- ordered Hf₀.₅Zr₀.₅O₂ (Pc, #7), point defect Ga_Hf, μ_tot(q = -1) = 0 μB, μ_tot(q = -2) = 1 μB: HISS (remark: one charge is never the lowest (negative U); the host itself traps this carrier about as well; this method missed its lab check) (−/2−) CTL above the VBM 6.20 eV, (−/2−) CTL below the CBM 0.30 eV
- cassiterite (tin dioxide), point defect Auᵢ: r2SCAN with HSE06 band edges (remark: a lower state may be missing; spin-orbit coupling matters here, and is left out; less sure for a partly filled d or f shell; the host's gap may be too narrow) (2+/+) CTL above the VBM 1.61 eV, (2+/+) CTL below the CBM 1.24 eV